Within rev-vdW-DF2, a 2D form of Zr₂TaNbS₄Se₄ (remark: doubtful) is found to have an electronic DOS in a window of about ±0.2 eV centered on the Fermi energy of 0.486 states/eV per atom.
AgAlTe₂ (silver aluminum telluride) (P4̄m2) (pressurized to 1 GPa) was studied in DFT-PBE, where its lattice parameter a equals 4.335 Å, its unit cell dimension c equals 6.545 Å, its crystallographic density D_x equals 5.266 g/cm3, its average nearest-neighbor distance equals 2.690 Å and its mean bond length between the Al site and its 4 nearest neighbours equals 2.664 Å.
Within PET-OMat-S (machine-learned potential), HfZrAs3Se (P4mm) is found to have a wavenumber of the lowest-lying optical phonon at the Brillouin zone centre (negative if imaginary) of 88.96 cm-1.
Within DFT-PBEsol, Hf₅SiN₈ (R3̄m) (pressurized to 5 GPa) is found to have a computed smallest direct gap of 1.124 eV.